{"formula": "breakup of the free negative ion MoSCl₂⁻ into MoSCl⁻ and Cl fragments", "xc": "ωB97M-V//ωB97X-D3(BJ)", "remark": "not checked against measurements", "reaction energy for dissociation at 0 K [eV]": 4.64}
{"formula": "the gas-phase dissociation B(CF3)Cl2⁺ → BCl2 + CF3⁺", "xc": "ωB97M-V//ωB97X-D3(BJ)", "remark": "not checked against measurements", "reaction energy for dissociation at 0 K [eV]": 2.13}
{"formula": "the gas-phase dissociation Hf(tBu)(OMe)3⁺ → Hf(OMe)3⁺ + tBu", "xc": "ωB97M-V//ωB97X-D3(BJ)", "remark": "not checked against measurements", "reaction energy for dissociation at 0 K [eV]": 1.88}
{"formula": "gas-phase dissociation CF3C≡CH⁺ → CF2CCH + F⁺", "case": "parent molecule: 3,3,3-trifluoropropyne", "xc": "ωB97M-V//ωB97X-D3(BJ)", "remark": "not checked against measurements", "reaction energy for dissociation at 0 K [eV]": 10.75}
{"formula": "removal of one neutral NH₂ fragment from the free CoF(NH₂)⁻ ion to leave CoF⁻", "xc": "ωB97M-V//ωB97X-D3(BJ)", "remark": "not checked against measurements", "reaction energy for dissociation at 0 K [eV]": 3.49}
{"formula": "unimolecular decomposition CFBr₃⁻ → Br⁻ + CFBr₂ in vacuum", "xc": "ωB97M-V//ωB97X-D3(BJ)", "remark": "not checked against measurements", "reaction energy for dissociation at 0 K [eV]": 0.57}
{"formula": "gas-phase dissociation Mo(NtBu)2H⁺ → Mo(NtBu)H + NtBu⁺ (rearranged)", "xc": "ωB97M-V//ωB97X-D3(BJ)", "remark": "not checked against measurements; the double hybrid and the other functionals disagree", "reaction energy for dissociation at 0 K [eV]": 4.04}
{"formula": "unimolecular decomposition CrOCl₄⁻ → O⁻ + CrCl₄ in vacuum", "xc": "ωB97M-V//ωB97X-D3(BJ)", "remark": "not checked against measurements", "reaction energy for dissociation at 0 K [eV]": 5.65}
{"formula": "gas-phase dissociation HfCl3(OEt)⁻ → HfCl2(OEt)⁻ + Cl", "xc": "ωB97M-V//ωB97X-D3(BJ)", "remark": "not checked against measurements", "reaction energy for dissociation at 0 K [eV]": 4.99}
{"formula": "reaction SiHBrI₂⁺(g, rearranged) → SiBrI₂⁺(g) + H(g)", "xc": "ωB97M-V//ωB97X-D3(BJ)", "remark": "not checked against measurements", "reaction energy for dissociation at 0 K [eV]": 1.60}
{"formula": "dissociation of gaseous CFBrI⁺ into CFBr and I⁺", "xc": "ωB97M-V//ωB97X-D3(BJ)", "remark": "not checked against measurements", "reaction energy for dissociation at 0 K [eV]": 3.72}
{"formula": "gas-phase dissociation AlMe2(NHMe)⁺ → AlMe2⁺ + NHMe", "xc": "ωB97M-V//ωB97X-D3(BJ)", "remark": "not checked against measurements", "reaction energy for dissociation at 0 K [eV]": 2.21}